| crystal | space group | functional | result |
|---|---|---|---|
| Ca3B2S6 | C2/c | r²SCAN | conduction-band effective mass 9° off the bc-plane normal 1.0 m0; effective electron mass in the b direction 1.9 m0; effective mass m_n* for electrons 9° away from the c axis 6.6 m0 |
| monoclinic C₅H₈O₅ | C2, monoclinic | r²SCAN+rVV10 | electron effective mass along a direction 2° from the reciprocal axis c* 5.0 m0; electron effective mass along a direction 2° from [100] 17 m0; effective electron mass in the b direction 18 m0 |
| monoclinic PtNi₂F₈ | C2/m, monoclinic | r²SCAN+U | effective electron mass in the b direction 1.6 m0; electron effective mass along a direction 3° from [100] 5.2 m0; electron effective mass along a direction 3° from the reciprocal axis c* 20 m0 |
| monoclinic InYTe₂ | P2/m, monoclinic | r²SCAN+rVV10 | effective mass of electrons at an angle of 11° to [10−1] 0.44 m0; effective electron mass in the b direction 0.69 m0; effective mass of electrons at an angle of 3° to [101] 0.78 m0 |
| orthorhombic CaLi₃P₂ | Immm, orthorhombic | r²SCAN | effective electron mass in the b direction 0.36 m0; effective mass of electrons along the crystallographic a axis 0.92 m0; electron effective mass along [001] 7.7 m0 |
| Bi4ZnO9 | P2/c | r²SCAN | conduction-band effective mass 13° off the bc-plane normal 0.78 m0; effective electron mass in the b direction 1.5 m0; effective mass m_n* for electrons 13° away from the c axis 4.1 m0 |
| tetragonal Bi₂EuO₄I | P4/mmm, tetragonal | r²SCAN | electron eff. mass (ab plane) 16 m0; electron effective mass along [001] 35 m0 |
| monoclinic mercurous perrhenate (HgReO₄) | P2₁/c, monoclinic | r²SCAN+rVV10 | effective electron mass in the b direction 1.5 m0; electron effective mass along a direction 2° from [100] 2.3 m0 |
| tetragonal ordered Hf₀.₈₇₅Zr₀.₁₂₅O₂ | I-4m2, tetragonal | r²SCAN | electron eff. mass (ab plane) 1.1 m0; electron effective mass along [001] 2.6 m0 |
| trigonal TlGeIO₆ | P312, trigonal | r²SCAN | electron eff. mass (ab plane) 0.51 m0; electron effective mass along [001] 0.42 m0 |
| monoclinic CoMn₃P₄O₁₆ | Pm, monoclinic | r²SCAN+U | effective mass of electrons along the crystallographic a axis 2.6 m0; effective electron mass in the b direction 3.6 m0 |
| CsMn2P6O18 | P-1 | r²SCAN+U | effective electron mass m*_e (∥ [011]) 2.4 m0 |
| orthorhombic PS₂F | Pnna, orthorhombic | r²SCAN+rVV10 | effective mass of electrons along the crystallographic a axis 0.54 m0; effective electron mass in the b direction 1.8 m0; electron effective mass along [001] 3.1 m0 |
| orthorhombic Fe₄O₃F₅ | Cmcm, orthorhombic | r²SCAN+U | electron effective mass along [001] 8.5 m0; effective mass of electrons along the crystallographic a axis 43 m0 |
| Rb3TlS3 | C2/m | r²SCAN+rVV10 | electron effective mass along a direction 22° from the reciprocal axis c* 0.32 m0; effective electron mass in the b direction 0.38 m0; effective mass of electrons at an angle of 14° to [10−1] 0.62 m0 |
| Tl4WO5 | I4/m | r²SCAN | electron eff. mass (ab plane) 1.1 m0; electron effective mass along [001] 0.68 m0 |
| rhombohedral PtLi₆Na₂O₆ | R-3, rhombohedral | r²SCAN | electron eff. mass (ab plane) 3.6 m0; electron effective mass along [001] 2.5 m0 |
| tetragonal ordered Hf₀.₅Zr₀.₅O₂ | I4₁md, tetragonal | r²SCAN | electron eff. mass (ab plane) 1.2 m0; electron effective mass along [001] 0.79 m0 |
| triclinic ordered FeTe₀.₇₅Se₀.₂₅ | P1, triclinic | r²SCAN+rVV10 | electron effective mass along a direction 12° from [100] 2.5 m0; effective mass of electrons at an angle of 20° to [01−1] 3.9 m0; effective mass of electrons (24° from the normal to the a–c plane) 11 m0 |
| rhombohedral arsenous iodide (AsI₃) | R-3, rhombohedral | r²SCAN+rVV10 | electron eff. mass (ab plane) 1.1 m0; electron effective mass along [001] 1.3 m0 |
| monoclinic C₁₂H₁₆ClN | P2₁, monoclinic | r²SCAN+rVV10 | effective mass of electrons along the crystallographic a axis 4.9 m0; effective electron mass in the b direction 18 m0 |
| Rb2TcI4Cl2 | C2/m | r²SCAN+rVV10 | effective electron mass in the b direction 4.0 m0; electron effective mass along [001] 6.2 m0 |
| monoclinic Mo₂LaCaO₆ | Pm, monoclinic | r²SCAN+U | effective electron mass m*_e (∥ [101]) 1.1 m0; effective electron mass m*_e (∥ [10−1]) 3.0 m0 |
| RbYBe2F8 | C2/m | r²SCAN | effective electron mass in the b direction 0.67 m0; effective mass of electrons at an angle of 17° to [101] 0.72 m0; effective mass of electrons at an angle of 17° to [10−1] 0.75 m0 |